DFT results

Calculations on TeAsBr (P3m1) with r²SCAN+D3(BJ) yield a mh* (harmonic average over directions) of 0.651 m_0.
Calculations on BaHfSb2O8 (P-3m1) with WC yield a mh* (harmonic average over directions) of 2.316 m_0.
With DFT-PBEsol, we obtain for RaBe2AsP (Cmcm) (remark: doubtful: the gap is so narrow that the bands may be inverted) a mh* (harmonic average over directions) of 0.167 m_0.
With DFT-PBEsol, we obtain for Zn3HfTi2N6 (C2/m) (remark: doubtful) a mh* (harmonic average over directions) of 0.329 m_0.
With optB88-vdW, we obtain for KAgCu2Br4 (I222) a mh* (harmonic average over directions) of 1.144 m_0.
Calculations on FrK2F3 (P-3m1) with DFT-PBEsol (remark: doubtful) yield a mh* (harmonic average over directions) of 4.632 m_0.
With DFT (LDA), we obtain for Sn3Si2Ge (Imm2) a mh* (harmonic average over directions) of 0.088 m_0, a G_VRH of 42.27 GPa, an E_Hill of 103.8 GPa, a Poisson's ratio (Voigt–Reuss–Hill average) of 0.227, a Vickers hardness (empirical model) of 6.383 GPa and a polycrystalline longitudinal sound velocity of 4.829 km s⁻¹.
Calculations on LaInS3 (Pnma) with DFT-PBEsol yield a mh* (harmonic average over directions) of 0.534 m_0, a G_VRH of 25.74 GPa, an E_Hill of 68.82 GPa, a frequency of the highest optical mode at Γ in the computed cell of 317.3 cm⁻¹, a Poisson's ratio (Voigt–Reuss–Hill average) of 0.337 and a polycrystalline longitudinal sound velocity of 4.530 km s⁻¹.
Calculations on LuSc3N4 (P-6m2) with DFT-r2SCAN yield a mh* (harmonic average over directions) of 0.356 m_0.
With DFT-PBEsol, we obtain for Na4AuBr3 (Cmmm) a mh* (harmonic average over directions) of 0.748 m_0, a G_VRH of 11.01 GPa, an E_Hill of 28.19 GPa, a Poisson's ratio (Voigt–Reuss–Hill average) of 0.280 and a polycrystalline longitudinal sound velocity of 2.927 km s⁻¹.
Calculations on Ca3In3S3I2Cl (Cm) with LAK yield a mh* (harmonic average over directions) of 0.625 m_0.
Calculations on ZnZrO3 (R-3) with DFT-PBEsol (remark: doubtful) yield a mh* (harmonic average over directions) of 1.700 m_0.